Computed values

Crystal, Case, Theory, Remark, Initial-state O 1s binding-energy shift (relative to its element's mean in the defect-free film) [eV], Initial-state O 1s binding-energy shift (relative to the same atom without the defect) [eV]
amorphous InGaZnO4, "O atom (bonded to 3 Ga; 2.86 Å from the defect) at interstitial H (charge +1; as a hydroxyl; nearest metals Ga at 2.4 Å, Ga at 2.7 Å, Zn at 2.7 Å, Ga at 2.8 Å and Ga at 3.2 Å)", DFT-r2SCAN, "not checked against measurements; a learned potential made the glass; includes a lasting rearrangement of the glass; without the cell's charged background, about 0.2 eV higher per unit of positive charge; with the core hole its sign may differ", -0.01, -0.09
amorphous In-Ga-Zn oxide (In:Ga:Zn = 5:1:3), "O atom (bonded to 4 In; to 3 In without the defect; 2.95 Å from the defect) at interstitial H (charge -1; as a hydroxyl; nearest metals In at 2.4 Å, In at 2.6 Å, In at 2.6 Å, Ga at 2.7 Å and In at 3.0 Å)", DFT-r2SCAN, "not checked against measurements; a learned potential made the glass; the structure isn't a minimum in HSE06; it may ionize in a larger cell; metals trap two of the electrons, and in HSE06 such forms are almost never as stable as charge +1; without the cell's charged background, about 0.2 eV higher per unit of positive charge; with the core hole its sign may differ", -0.27, -0.01